First-principles data

| crystal | symmetry | method | K_0 [GPa] |
|---|---|---|---|
| Ti₃TeS₅ | P3m1, #156 | r²SCAN | 29 |
| Rb3AuSn4 | Pmmn | r²SCAN | 16 |
| CrSmS₃ | Pnma, #62 | r²SCAN | 96 |
| Be2Si2AsP3 | C2 | r²SCAN | 96 |
| YNi2In | Pmma | r2SCAN+rVV10 | 103 |
| CrCoIr2 | Pmmn | r²SCAN | 236 |
| MoCoSi | Pnma | r²SCAN | 250 |
| Ni₂LaCa | Amm2, #38 | r²SCAN | 45 |
| SmHO | P4/nmm, #129 | r²SCAN | 120 |
| Sc2IrO6 | P321 | r²SCAN | 172 |
| Y₂SrSi₃O₁₀ | P1̄, #2 | r²SCAN | 98 |
| AlZnON | Pca2₁, #29 | r²SCAN | 177 |